First-principles data

When the (001) tetragonal Na7Ca2Pd surface [P4/mmm] is calculated with RPBE, the adsorption energy of H by RPBE is 0.14 eV.

We ran DFT (r2SCAN) on trigonal LiYMg8 [P3m1] (remark: the magnetic order is undecided) and found that its largest atomic moment is 0.10 μB, its magnetisation is 0.01 T and its size of the spin polarisation at Fermi level is 1 %.

We ran r2SCAN+rVV10 on orthorhombic AgMg2ScS4 [Cmmm] and found that its bulk modulus is 83 GPa.

When monoclinic V5ReH3 [Cm] is calculated with DFT (r2SCAN), the spin polarisation of the current, negative for the minority spin is 0.00 %, the lowest plasma frequency of any direction is 3.55 eV, the highest plasma frequency of any direction is 4.01 eV, the resistivity times mean free path is 20.1 10⁻¹⁶ Ω m², the resistivity times mean free path, along the best axis is 17.8 10⁻¹⁶ Ω m² and the resistivity times mean free path, along the worst axis is 23.5 10⁻¹⁶ Ω m².

When tetragonal CuSiP2 [I-42d] (spin-orbit: if heavy) is calculated with r2SCAN with the coupling to phonons, the Sommerfeld coefficient γ in r2SCAN, with any correction for spin-orbit coupling is 10.44 mJ/(mol K²).

We ran DFT (r2SCAN) on MoRuP2 [P63/mmc] and found that its volume is 14.3 Å³ per atom.

When cubic MgCoMo4O8 [F-43m] is calculated with r2SCAN+U, the volume is 12.1 Å³ per atom.

We ran r2SCAN+rVV10 on cubic IrPS [P213] and found that its density is 9.38 g/cm³, its energy above competing phases is 14 meV/atom and its cohesive energy is 5.62 eV/atom. Measurements on IrPS (pyrite type) find a density of 9.4 g/cm³ (298 K, X-ray density).

When CrMo2N6H6 [P63/mcm] is calculated with r2SCAN+rVV10, the volume is 7.7 Å³ per atom.

When rhombohedral BiGeTe3 [R-3] is calculated with hybrid DFT (HSE06), the formation energy is -0.20 eV per atom.

We ran r2SCAN+rVV10 on triclinic Pb7Sb2F20 [P-1] and found that its density is 7.26 g/cm³, its energy above competing phases is 34 meV/atom and its cohesive energy is 4.10 eV/atom.

When cubic Ca3LaSb3 [P213] is calculated with HSEsol, the calculated band gap is 1.18 eV.